When the initial uptake of bis(ethylcyclopentadienyl)ruthenium after the inhibitor acetylacetone (enol) (100 Pa; a full layer wherever it stays) on bare Ru(0001) vs. methylated amorphous SiO2 standing in for SiOCH, σ(Si-CH3) = 2.8 nm⁻², σ(OH) = 1.4 nm⁻² (precursor pressure at the surface 10 Pa) is calculated with transition-state theory on r2SCAN+rVV10 (no better than guessing on published processes) (remark: this method missed its lab check on sticking probabilities; first steps on ideal surfaces, not a film's selectivity; one patch of a glass that a learned potential made; the slab may have a lower form; this approach missed its lab check on selectivity; uptake on Ru(0001) is rough; uptake on SiOCH may be too high), the log10 of the uptake rate on Ru(0001) over that on SiOCH (250 °C) is 15.0 and the log10 of the uptake rate on Ru(0001) over that on SiOCH (350 °C) is 11.7.